Simulation summary

Compound & Space group & System & Method & Remark & Result \\
\hline
BaTi4Se8 & R-3m & - & r²SCAN & - & magnon band width 454 meV \\
VNiAl2 & P4/mmm & - & r²SCAN & - & energy above hull (E_hull) 20 meV per atom \\
WCrAl & Pnma & - & r2SCAN + spin-orbit coupling & - & MAE density 1.11 MJ/m³; E_MAE 0.30 meV per magnetic atom \\
MoN/GaN(10-10) interface & - & - & r²SCAN & - & γ_int 1.04 J/m2 \\
Ti6AuZn5 & Cmmm & 197Au Mössbauer spectrum & r²SCAN & - & quadrupole splitting (QS) at the Au site -2.01 mm/s; Au-site Vzz -18.8 ×10²¹ V/m²; EFG asymmetry parameter η at the Au site 0.25 \\
ZrIrSi & P-62m & - & r²SCAN & - & Ir NQCC (absolute value) 105 MHz; highest ν_NQR(Ir) 53.3 MHz \\
BaV8O21 & P-1 & interstitial Ba & r2SCAN with HSE06 band edges & further charges may be stable & (+/0) donor level above the valence band 2.37 eV \\
Mn2Fe2IrPtAl2 & P-4m2 & 193Ir Mössbauer spectrum & r²SCAN & - & quadrupole splitting (QS) at the Ir site 1.64 mm/s; Ir-site Vzz 9.35 ×10²¹ V/m²; EFG asymmetry parameter η at the Ir site 0.93 \\
amorphous Al50N50 (at.%) & - & Ru_Al, mean over sites & HSE06 & this method failed its lab check in oxides; a learned potential made the glass & (2+/+) double donor level above the valence band 0.36 eV; (2+/+) double donor level below the conduction band 3.16 eV; (+/0) donor level above the valence band 1.47 eV; (+/0) donor level below the conduction band 2.05 eV; (0/-) acceptor level above the valence band 2.38 eV; (0/-) acceptor level below the conduction band 1.14 eV \\
ZnGeAsP & R3m & - & HSE06 + spin-orbit coupling & - & intrinsic electrical conductivity divided by the relaxation time at 300 K 0.66 ×10¹⁸ per Ω m s; intrinsic electrical conductivity divided by the relaxation time at 600 K 2.0 ×10¹⁸ per Ω m s; intrinsic electrical conductivity divided by the relaxation time at 900 K 4.2 ×10¹⁸ per Ω m s \\
NiAu2Sn2 & I41/amd & - & r²SCAN & - & Au NQCC (absolute value) 80.2 MHz; highest ν_NQR(Au) 44.2 MHz \\
NaHgRhF6 & P-31c & - & r²SCAN & - & Hg NQCC (absolute value) 41.8 MHz; highest ν_NQR(Hg) 20.9 MHz \\
Zr3Al4C6 & R-3m & electrons as charge carriers & r2SCAN + spin-orbit coupling & The undoped crystal's own electrons and holes change the coefficient by 10 μV/K or more up to 10²¹ per cm³ at 300 K, up to 10²¹ at 600 K and up to 10²¹ at 900 K, and the second set's often at heavier doping and lower temperature too. Those values, of which some even have their sign reversed, hang on the overlap, and on giving electrons and holes the same relaxation time. r2SCAN can close a real gap. HSE06 gives these bands no gap & thermopower at 900 K for a doping level of 1e+20 cm⁻³ 4 μV K⁻¹ \\
V2Pd9Ag & P4/mmm & - & r2SCAN + spin-orbit coupling & - & MAE density -0.017 MJ/m³; E_MAE -0.0096 meV per magnetic atom \\
MgScGaO4 & Imma & V on Mg's site & r2SCAN with HSE06 band edges & - & spectral width of the emission at T = 300 K (e⁻ capture, initial q = +2) 0.66 eV \\
Rh2MnIn & P4/mmm & - & r2SCAN + spin-orbit coupling & - & MAE density -0.30 MJ/m³; E_MAE -0.12 meV per magnetic atom \\